Computed values

| formula | theory | remark | energy of a form that breaks surface bonds, relative to the lowest intact form [eV] |
|---|---|---|---|
| 6-atom Rh cluster on α-cristobalite SiO$_{2}$(101) with 4.9 Cl per 100 Å² | r2SCAN+rVV10 | this method missed its lab check; reactions weren't searched for, so a lower one may exist | -3.42 |
| Al5/H-Si(111), with one H on every top Si atom | r2SCAN+rVV10 | this method missed its lab check; reactions weren't searched for, so a lower one may exist | -2.43 |
| 6-atom Co cluster on TiN(111) capped by 1 ML F occupying the N sites of the following layer | r2SCAN+rVV10 | an idealized termination; this method missed its lab check; reactions weren't searched for, so a lower one may exist | -0.99 |